At the r²SCAN level, AgNi4O5 (space group C2/m) shows a shear modulus μ of 60 GPa and a modulus of elasticity in tension of 162 GPa. According to r2SCAN+rVV10, AgAsS2 (space group R-3) has a shear modulus μ of 16 GPa and a modulus of elasticity in tension of 41 GPa. According to r²SCAN, Mg2TiO3 (space group P-1) has a shear modulus μ of 117 GPa and a modulus of elasticity in tension of 287 GPa. According to r2SCAN+U, NiPt3O6 (space group Cmmm) has a shear modulus μ of 75 GPa and a modulus of elasticity in tension of 202 GPa. According to r2SCAN+rVV10, Ca3PbSe4 (space group Pm-3m) has a shear modulus μ of 34 GPa and a modulus of elasticity in tension of 83 GPa. According to r²SCAN, La2Si2P5H (space group P21) has a shear modulus μ of 42 GPa and a modulus of elasticity in tension of 104 GPa. According to r²SCAN, TaW4Si9P (space group I4mm) has a shear modulus μ of 183 GPa and a modulus of elasticity in tension of 430 GPa. At the r²SCAN level, Ti2Nb3Co4CuGe5 (space group R3m) shows a shear modulus μ of 98 GPa and a modulus of elasticity in tension of 248 GPa. According to r²SCAN, LiMo2N3 (space group P6_3/mmc) has a shear modulus μ of 115 GPa and a modulus of elasticity in tension of 295 GPa. At the r2SCAN+U level, LaCu2O4 (space group C2/m) shows a shear modulus μ of 42.5 GPa and a modulus of elasticity in tension of 109 GPa. According to PBEsol, Fe4Co3IrAl5Si3 (space group R3m) has a shear modulus μ of 142 GPa and a modulus of elasticity in tension of 352 GPa. According to r2SCAN+U, TaMoO4 (space group Cmmm) has a shear modulus μ of 87 GPa and a modulus of elasticity in tension of 231 GPa. According to r2SCAN+rVV10, La2O2Te (space group I4/mmm) has a shear modulus μ of 38 GPa and a modulus of elasticity in tension of 98 GPa. According to r²SCAN, SrB2O4 (space group P21/c) has a shear modulus μ of 74 GPa and a modulus of elasticity in tension of 182 GPa. According to r²SCAN, ZnGa5Ge2N8 (space group P-42m) has a shear modulus μ of 91 GPa and a modulus of elasticity in tension of 233 GPa. At the r²SCAN level, Ba4Zr3TeO12 (space group Im-3m) shows a shear modulus μ of 88 GPa and a modulus of elasticity in tension of 222 GPa. At the r2SCAN+U level, TiV6O8 (space group I-42m) shows a shear modulus μ of 86 GPa and a modulus of elasticity in tension of 217 GPa. At the r²SCAN level, LuScPt2Sb2 (space group P-4m2) shows a shear modulus μ of 58 GPa and a modulus of elasticity in tension of 151 GPa. At the r2SCAN+rVV10 level, Ba4PdAs2 (space group R-3m) shows a shear modulus μ of 12 GPa and a modulus of elasticity in tension of 33 GPa. At the r2SCAN+rVV10 level, Tl2LaBr5 (space group Pnma) shows a shear modulus μ of 11 GPa and a modulus of elasticity in tension of 28 GPa. According to r2SCAN+rVV10, CoGeTe (space group Pbca) has a shear modulus μ of 90 GPa and a modulus of elasticity in tension of 214 GPa. At the r²SCAN level, AlHf5N8 (space group F-43m) shows a shear modulus μ of 94 GPa and a modulus of elasticity in tension of 248 GPa. According to r2SCAN+rVV10, Hg(IO3)2 (space group P3) has a shear modulus μ of 18 GPa and a modulus of elasticity in tension of 46 GPa. According to r²SCAN, NaCuS2 (space group C2/m) has a shear modulus μ of 13 GPa and a modulus of elasticity in tension of 35 GPa.